{"compound": "Mg2InSn", "space_group": "P4/mmm, no. 123", "method": "DFT (r2SCAN)", "L*": 91, "CIE a*": -4, "CIELAB b*": 2, "C*_ab": 4}
{"compound": "C15 YFe2", "method": "DFT (r2SCAN)", "mean Bader atomic volume of yttrium [Å^3]": 15.3, "mean Bader atomic volume of iron [Å^3]": 17.3}